Simulation summary

Task: estimate the HSE06 result for KTlPb2Cl6 in R3.
Answer: calculated smallest direct gap 3.839 eV

Task: estimate the r2SCAN+rVV10 result for ZnAs2 in Pna21.
Answer: formation energy -0.2 eV/atom
When ZnAs2 (P21/c) is measured, the formation enthalpy is -7.6 kcal/mol (298 K).

Q: What does HSEsol give for MgCo2Al3 in P4/mmm?
A: The density of states within about 0.2 eV of the Fermi level is 0.273 states/eV per atom.

Q: What does PET-OMat-S (machine-learned potential) give for Th3As4 in R-3m?
A: The bulk modulus is 69 GPa.